Simulation summary

Calculations on BiNaS2 [R-3m] with rev-vdW-DF2 yield a formation energy per atom of -0.87 eV atom⁻¹.

With PBEsol, we obtain for Zn3SeTe2 [Immm] a formation energy per atom of -0.23 eV atom⁻¹.

Calculations on fresnoite (TiBa2Si2O8) with LDA yield a formation energy per atom of -3.38 eV atom⁻¹.

With optB86b-vdW, we obtain for CdNiTi [P-62m] (remark: doubtful: it includes the strain energy of another functional's geometry) a formation energy per atom of -0.09 eV atom⁻¹.